First-principles data

Task: estimate the DFT (r2SCAN) result for an N dangling bond (backed by three Ga) with Se in place of the N near the interface of Si3N4 on the polar faces of GaN (1.0 Å into the GaN from interface 2, the N face, (000-1), of GaN against Si3N4) (remark: one site in one model; the same calculation in HSE06 missed its lab check).
Answer: ε(+2/+1) − E_VBM, GaN 0.18 eV and ε(+1/0) − E_VBM, GaN 0.56 eV

Q: What does r²SCAN+rVV10 give for Rh(100) + 20.9 Cl/nm² (adsorbed on the bare surface) (1.15 nm² cell) (remark: a rebuilt layer, which a real surface needn't reach; from a provisional projection; its electronic state is in doubt; r2SCAN+rVV10's magnetism here may be an artefact)?
A: The avg. ICOHP (Rh–Rh back bonds, intact), before modification, surface Rh binding 2 added Cl is -1.30 eV and the bond-averaged ICOHP for intact back bonds from surface Rh with 2 added Cl to neighboring Rh, after modification is -1.41 eV.

Task: estimate the LAK on r²SCAN geometries result for an O atom (bonded to 4 Zn; 2.87 Å from the defect) at an O vacancy holding two H (charge +2; as one H on metal and a hydroxyl; the missing O was bonded to 1 Ga and 3 Zn; nearest metals Zn at 1.9 Å, Zn at 2.0 Å, Zn at 2.3 Å, Ga at 3.1 Å and Zn at 3.4 Å) in amorphous oxide with a metal composition of In:Ga:Zn = 2:1:3 (remark: such values missed their lab check; a learned potential made the glass).
Answer: nuclear quadrupole coupling constant C_Q of ¹⁷O 2.75 MHz

Task: estimate the HSE06 on r²SCAN geometries result for MgZnO2 (Pmc21) with Ce on 12.5% of the Mg sites (2.6×10²¹ cm⁻³) (ordered alloy, periodic array of neutral dopants, at the undoped r2SCAN lattice, no spin-orbit coupling) (remark: not checked against measurements).
Answer: calculated mean energy of the majority-spin Ce f level in the gap (above the valence band edge) 2.63 eV, calculated bottom of the majority-spin Ce f level in the gap (above the valence band edge) 2.63 eV, calculated top of the majority-spin Ce f level in the gap (above the valence band edge) 2.63 eV, filling of the majority-spin Ce f level in the gap 100 % and share on Ce of the majority-spin Ce f level in the gap 99 %